Calculated properties

At the r2SCAN+rVV10 level, the (11-1) monoclinic AgAuSc2O4 surface in P2/m shows a surface energy of 1.02 J/m². At the DFT (r2SCAN) level, the (110) orthorhombic NaRh2H7 surface in Cmmm shows a surface energy of 0.66 J/m². At the r2SCAN+U (on a learned potential's structures, which DFT didn't relax again where its forces were small, with any size correction from that potential's own relaxations) level, orthorhombic manganese(II) fluoride in Pbca (ion: F, by: vacancy, directions: 1) shows a migration barrier for F by vacancies along the easiest path of 0.14 eV. According to DFT (r2SCAN), cubic Mg6GaO8 in Fm-3m has a volume of 9.8 Å³ per atom.